| Formula | Case | Method | Transition-state entropy at 298 K and 1 bar (relative to the separated reactants, quartet path, step 2 of 2) [J/(mol K)] | Zero-point contribution to the transition-state enthalpy (relative to the separated reactants, quartet path, step 2 of 2) [kJ/mol] |
|---|---|---|---|---|
| gas-phase ligand metathesis Co(acac)2 + SiCl₄ → Co(acac)Cl + SiCl₃OC(CH₃)(CHC(CH₃)(O)) | acac: acetylacetonate | ωB97X-D3(BJ) | -176.8 | 2.9 |